Q: What does DFT-r2SCAN give for CaZn₂Ge₂ (C2/m)?
A: The theoretical density is 5.49 g cm⁻³, the cohesive energy is 2.94 eV/atom and the density of states at the Fermi level is 0.188 per eV per atom.

Task: estimate the r2SCAN+rVV10 result for Sn₂GeTe₃ (Cmc2₁).
Answer: theoretical density 6.17 g cm⁻³, energy above the convex hull of competing phases 37 meV atom⁻¹ and cohesive energy 3.26 eV/atom

Q: What does r2SCAN+U give for 4H-Ba₀.₅Sr₀.₅MnO₃?
A: The theoretical density is 5.86 g cm⁻³ and the energy above the convex hull of competing phases is 2 meV atom⁻¹.

Task: estimate the DFT-r2SCAN result for Zr₄CN₃ (P3m1).
Answer: theoretical density 7.05 g cm⁻³, energy above the convex hull of competing phases 42 meV atom⁻¹, cohesive energy 7.30 eV/atom and density of states at the Fermi level 0.33 per eV per atom

Task: estimate the DFT-r2SCAN result for NaAl₄W₃Re₄O₂₇ (Pc).
Answer: theoretical density 6.10 g cm⁻³, energy above the convex hull of competing phases 40 meV atom⁻¹ and density of states at the Fermi level 0.09 per eV per atom

Q: What does r2SCAN+U give for K₂Ni₂O₃ (P2₁/c)?
A: The theoretical density is 3.94 g cm⁻³ and the energy above the convex hull of competing phases is 113 meV atom⁻¹.

Task: estimate the DFT-r2SCAN result for CoFe₃Al₈N₁₂ (P3m1).
Answer: theoretical density 4.02 g cm⁻³, energy above the convex hull of competing phases 43 meV atom⁻¹, cohesive energy 5.46 eV/atom and density of states at the Fermi level 0.06 per eV per atom

Task: estimate the r2SCAN+rVV10 result for KSbO₂ (C2/c).
Answer: theoretical density 4.42 g cm⁻³, energy above the convex hull of competing phases -36 meV atom⁻¹ and cohesive energy 4.03 eV/atom

Task: estimate the DFT-r2SCAN result for Y5Cd2Bi (I4/mcm).
Answer: theoretical density 6.37 g cm⁻³, energy above the convex hull of competing phases 20 meV atom⁻¹, cohesive energy 3.60 eV/atom and density of states at the Fermi level 0.66 per eV per atom

Q: What does DFT-r2SCAN give for Mn3Be2Ge3 (Cmcm)?
A: The theoretical density is 6.18 g cm⁻³, the cohesive energy is 3.52 eV/atom and the density of states at the Fermi level is 0.37 per eV per atom.

Q: What does DFT-r2SCAN give for YBeSi (P6₃/mmc)?
A: The theoretical density is 3.98 g cm⁻³, the energy above the convex hull of competing phases is -57 meV atom⁻¹, the cohesive energy is 4.91 eV/atom and the density of states at the Fermi level is 0.41 per eV per atom.

Q: What does DFT-r2SCAN give for Be₃CoS₄ (P3m1)?
A: The theoretical density is 2.92 g cm⁻³, the energy above the convex hull of competing phases is 25 meV atom⁻¹ and the cohesive energy is 4.51 eV/atom.

Task: estimate the DFT-r2SCAN result for Nb2BS (P63/mmc).
Answer: theoretical density 6.68 g cm⁻³, energy above the convex hull of competing phases -12 meV atom⁻¹, cohesive energy 6.52 eV/atom and density of states at the Fermi level 0.32 per eV per atom

Q: What does DFT-r2SCAN give for MgBe₁₃Te₁₄ (P3)?
A: The theoretical density is 4.90 g cm⁻³, the energy above the convex hull of competing phases is 23 meV atom⁻¹ and the cohesive energy is 3.45 eV/atom.

Q: What does r2SCAN+rVV10 give for Ge₄S₅ (P-3m1)?
A: The theoretical density is 4.26 g cm⁻³, the energy above the convex hull of competing phases is 111 meV atom⁻¹, the cohesive energy is 3.74 eV/atom and the density of states at the Fermi level is 0.29 per eV per atom.

Task: estimate the r2SCANh result for Ni₉MnTi₆O₂₄ (R3).
Answer: theoretical density 5.34 g cm⁻³ and energy above the convex hull of competing phases 22 meV atom⁻¹

Q: What does r2SCAN+rVV10 give for Bi₄As₂Se₃ (P-3m1)?
A: The theoretical density is 8.06 g cm⁻³, the energy above the convex hull of competing phases is 30 meV atom⁻¹ and the cohesive energy is 2.95 eV/atom.

Task: estimate the r2SCAN+U result for FePt₂ScO₆ (Cccm).
Answer: theoretical density 8.62 g cm⁻³

Task: estimate the rev-vdW-DF2 result for BeCN₂ (Cc).
Answer: theoretical density 2.23 g cm⁻³ and energy above the convex hull of competing phases 25 meV atom⁻¹

Task: estimate the DFT-r2SCAN result for TiV₄B₆ (Cmmm).
Answer: theoretical density 5.41 g cm⁻³, energy above the convex hull of competing phases 17 meV atom⁻¹, cohesive energy 6.46 eV/atom and density of states at the Fermi level 0.23 per eV per atom

Q: What does r2SCAN+rVV10 give for cubic Ag2O (Pn-3m)?
A: The theoretical density is 7.28 g cm⁻³, the energy above the convex hull of competing phases is 29 meV atom⁻¹ and the cohesive energy is 3.19 eV/atom.
In the lab, it shows a density of 7.22 g/cm³ (cubic, 298 K) and a cohesive energy of 849.32 kJ/mol (enthalpy of atomisation at 298.15 K).

Task: estimate the DFT-r2SCAN result for Hf2Ta2C2AsP (P-6m2).
Answer: theoretical density 12.17 g cm⁻³, energy above the convex hull of competing phases 22 meV atom⁻¹, cohesive energy 7.26 eV/atom and density of states at the Fermi level 0.122 per eV per atom

Task: estimate the DFT-r2SCAN result for Mg16Cr3S19 (R3).
Answer: theoretical density 2.90 g cm⁻³, energy above the convex hull of competing phases 18 meV atom⁻¹ and cohesive energy 4.00 eV/atom

Task: estimate the r2SCAN+rVV10 result for In3Ga4AlSe12S8 (P1).
Answer: theoretical density 4.47 g cm⁻³, energy above the convex hull of competing phases 69 meV atom⁻¹ and cohesive energy 3.39 eV/atom